Computed values

NiSi2 in Fm-3m, cleavage on the (110) plane, fluorite-type structure, cut between atomic planes 1.90 Å apart, with Ni and Si outermost on both sides by RPBE on rescaled r²SCAN geometries (remark: not checked against measurements) => relaxed work of separation (both faces together, in the 1×1 cell) 1.943 J/m², rigid work of separation (both faces together, unrelaxed) 2.18 J/m², peak traction (in rigid separation, estimated at r2SCAN's peak opening) 20.3 GPa
AuAl2 in Fm-3m, (110) cleavage, fluorite phase, cleavage across a 2.12 Å interlayer gap, exposing gold and aluminum on each face by r²SCAN+rVV10 on r²SCAN geometries (remark: not checked against measurements) => relaxed work of separation (both faces together, in the 1×1 cell) 3.01 J/m², rigid work of separation (both faces together, unrelaxed) 3.03 J/m², peak traction (in rigid separation, estimated at r2SCAN's peak opening) 19.5 GPa
Rh in Fm-3m, (111) cleavage through a layer of substitutional Al on Rh sites, Γ_Al = 4.0 nm⁻² (1 per 4 primitive 2D cells), cell charge q = 0, cleaved between atomic planes spaced by 2.19 Å by DFT (r2SCAN) (remark: not checked against measurements) => relaxed work of separation (both faces together) 4.49 J/m²
Co in P6_3/mmc, (0001) cleavage, bulk interplanar distance at the cut d = 1.98 Å by DFT (PBEsol) (remark: not checked against measurements) => relaxed work of separation (both faces together, in the 1×1 cell) 5.08 J/m², rigid work of separation (both faces together, unrelaxed) 5.15 J/m², peak traction (in rigid separation) 36.3 GPa, opening at the peak traction 0.54 Å, rigid work of separation per broken bond 0.56 eV
CdTe in F-43m, (110) cleavage, both surfaces Cd–Te terminated, initial interplanar distance 2.32 Å at the cleavage plane by HSE06 on r²SCAN geometries (remark: not checked against measurements) => relaxed work of separation (both faces together, in the 1×1 cell) 0.483 J/m²
Sb2Te3 in R-3m, cleavage on the (0001) plane, tetradymite structure, cut between atomic planes 2.98 Å apart, with Te outermost on both sides by rev-vdW-DF2 on rescaled r²SCAN+rVV10 geometries (remark: not checked against measurements) => relaxed work of separation (both faces together, in the 1×1 cell) 0.359 J/m², rigid work of separation (both faces together, unrelaxed) 0.357 J/m², peak traction (in rigid separation, estimated at r2SCAN+rVV10's peak opening) 1.44 GPa
Al in Fm-3m, (111) cleavage through a layer of substitutional Nb on Al sites, Γ_Nb = 3.63 nm⁻² (1 per 4 primitive 2D cells), cell charge q = 0, cleaved between atomic planes spaced by 2.30 Å by PBEsol on rescaled r²SCAN geometries (remark: not checked against measurements) => relaxed work of separation (both faces together) 2.21 J/m²
MoSi2 in I4/mmm, (100) cleavage, C11b structure, stepped cleavage, 3.20 × 15.63 Å cell by PBEsol on rescaled r²SCAN geometries (remark: not checked against measurements) => relaxed work of separation (both faces together, for the lowest structure found in r2SCAN) 5.67 J/m²
Cu in Fm-3m, (111) cleavage through a layer of substitutional Mn on Cu sites, Γ_Mn = 4.52 nm⁻² (1 per 4 primitive 2D cells), cell charge q = 0, cleaved between atomic planes spaced by 2.06 Å by PBEsol on rescaled r²SCAN geometries (remark: not checked against measurements) => relaxed work of separation (both faces together) 3.27 J/m²
ZrC in Fm-3m, (110) cleavage, stepped cut, 4.71 × 6.66 Å cell by PBEsol on rescaled r²SCAN geometries (remark: not checked against measurements) => relaxed work of separation (both faces together, for the lowest structure found in r2SCAN) 5.47 J/m²
Au in Fm-3m, (111) cleavage through a layer of substitutional Sn on Au sites, Γ_Sn = 3.39 nm⁻² (1 per 4 primitive 2D cells), cell charge q = 0, cleaved between atomic planes spaced by 2.38 Å by DFT (r2SCAN) (remark: not checked against measurements) => relaxed work of separation (both faces together) 1.373 J/m²
WSi2 in I4/mmm, (101) cleavage, C11b-type, Si/Si cleavage, interplanar distance 0.98 Å at the cut by PBEsol on rescaled r²SCAN geometries (remark: not checked against measurements) => relaxed work of separation (both faces together, in the 1×1 cell) 4.86 J/m², rigid work of separation (both faces together, unrelaxed) 5.12 J/m², peak traction (in rigid separation, estimated at r2SCAN's peak opening) 40.8 GPa
TiN in Fm-3m, cleavage on the (100) plane, cut between atomic planes 2.12 Å apart, with Ti and N outermost on both sides by RPBE on rescaled r²SCAN geometries (remark: not checked against measurements) => relaxed work of separation (both faces together, in the 1×1 cell) 2.06 J/m², rigid work of separation (both faces together, unrelaxed) 2.71 J/m², peak traction (in rigid separation, estimated at r2SCAN's peak opening) 26.8 GPa